Calculated properties

Crystal & Space group & Case & Method & Result \\
\hline
Li₂Si₃O₇ & Pbcm & uniaxial strain ε = +0.8% along [100] & PET-OMat-S (machine-learned potential) & strain energy Es 0.203 meV atom⁻¹; uniaxial stress (tension positive) 0.671 GPa \\
TaLi₃Se₄ & I4̄2m & - & HSEsol & calculated band gap Eg 3.11 eV \\